| Compound | Space group | System | Method | Remark | Result |
|---|---|---|---|---|---|
| Si2CGe | P3m1 | P-for-Si substitution (3-fold site), substitution level 1/18 | DFT (PBEsol) | - | average DOS within approximately ±0.4 eV of the Fermi level 0.188 states/eV per atom |
| ZrTi4N5 | Immm | O-for-N substitution (site 1 of 3), with 20% oxygen | DFT (PBEsol) | - | average DOS within approximately ±0.4 eV of the Fermi level 0.469 states/eV per atom |
| TiWCN | P3m1 | - | DFT (PBE) | - | average DOS within approximately ±0.4 eV of the Fermi level 0.311 states/eV per atom; spin polarization around the Fermi energy -5.49 %; maximum local spin moment 0.580 μB |
| Pt3PdSi4 | Pm | Co-for-Pt substitution (site 2 of 3), doped with 16.7% cobalt, biaxially strained by +1.5% in the ordered crystal's own (010) plane | DFT (PBE) | - | average DOS within approximately ±0.4 eV of the Fermi level 0.261 states/eV per atom |
| Fe3CoPdNi | P4mm | - | DFT-LDA | - | average DOS within approximately ±0.4 eV of the Fermi level 1.083 states/eV per atom; spin polarization around the Fermi energy -43.17 %; maximum local spin moment 2.748 μB |
| TiMo2ReS8 | Pmm2 | Se substituting for S (next to 2 Mo and 1 Ti), 1 in 16 | PBE+D3(BJ) | - | average DOS within approximately ±0.4 eV of the Fermi level 0.445 states/eV per atom |
| Ti2Ta2Si3Ge | Pm | In-for-Ge substitution, substitution level 1/4 | DFT (PBE) | - | average DOS within approximately ±0.4 eV of the Fermi level 0.629 states/eV per atom |
| bcc elemental iron | Im-3m | substitutional Hf, with 12.5% hafnium | DFT (PBE) | - | average DOS within approximately ±0.4 eV of the Fermi level 0.849 states/eV per atom; spin polarization around the Fermi energy -2.88 %; net spin magnetic moment per cell 14.36 μB; maximum local spin moment 2.410 μB |
| InAlBAs3 | P3m1 | - | rev-vdW-DF2 | - | average DOS within approximately ±0.4 eV of the Fermi level 0.075 states/eV per atom |
| Pt3S2Se4 | C2/m | neutral S monovacancy, calculated in a cell of 27 atoms | GFN1-xTB (tight binding) | - | average DOS within approximately ±0.4 eV of the Fermi level 0.387 states/eV per atom |
| CeCu2Ge2 | I4/mmm | Bi-for-Ge substitution, with 10% bismuth | DFT (PBEsol) | - | average DOS within approximately ±0.4 eV of the Fermi level 1.173 states/eV per atom; spin polarization around the Fermi energy 55.64 %; net spin magnetic moment per cell 3.227 μB; maximum local spin moment 0.596 μB |
| HfZr7N8 | C2/m | - | r2SCAN+rVV10 | - | average DOS within approximately ±0.4 eV of the Fermi level 0.314 states/eV per atom |
| ZrTa2C3 | P-3m1 | neutral Ta-on-Zr antisite, calculated in a cell of 24 atoms | RPBE | - | average DOS within approximately ±0.4 eV of the Fermi level 0.309 states/eV per atom |
| TiSSe | P3m1 | Br-for-Se substitution (site 3 of 3), substitution level 1/12 | PBE+D3(BJ) | - | average DOS within approximately ±0.4 eV of the Fermi level 0.310 states/eV per atom |
| SnGe2 | P3m1 | - | DFT (PBE) | - | average DOS within approximately ±0.4 eV of the Fermi level 0.084 states/eV per atom |
| Ta2VN3 | P-6 | Nb substituting for Ta (6-fold site), under -2.25% of biaxial strain in the (0001) plane, 8.33% Nb | DFT (PBE) | doubtful | average DOS within approximately ±0.4 eV of the Fermi level 0.189 states/eV per atom |
| HfWN2 | P-6 | - | rSCAN | - | average DOS within approximately ±0.4 eV of the Fermi level 0.151 states/eV per atom |
| Pt3LiPd | P2/m | - | LAK | - | average DOS within approximately ±0.4 eV of the Fermi level 0.762 states/eV per atom |
| WMoN2 | P3m1 | neutral W monovacancy (site 2 of 2), calculated in a cell of 32 atoms | DFT (PBEsol) | - | average DOS within approximately ±0.4 eV of the Fermi level 0.361 states/eV per atom |
| Mg2MoN2Cl | P-6m2 | W substituting for Mo, 1 in 4 | optB88-vdW | doubtful | average DOS within approximately ±0.4 eV of the Fermi level 0.402 states/eV per atom |
| CoCuSi4 | R-3m | Pd-for-Cu substitution, substitution level 1/4 | r2SCAN meta-GGA | - | average DOS within approximately ±0.4 eV of the Fermi level 0.240 states/eV per atom |
| GaAl4 | P-1 | - | DFT (PBEsol) | - | average DOS within approximately ±0.4 eV of the Fermi level 0.387 states/eV per atom |
| VZrCN | P3m1 | - | r2SCAN meta-GGA | - | average DOS within approximately ±0.4 eV of the Fermi level 0.453 states/eV per atom; spin polarization around the Fermi energy 8.24 %; maximum local spin moment 0.553 μB |
| Co3PtSi4 | R3 | Zn substituting for Co, 1 in 12 | DFT (PBEsol) | doubtful: the average over energy may be far from the value at the Fermi level itself, and can even change the other way | average DOS within approximately ±0.4 eV of the Fermi level 0.383 states/eV per atom |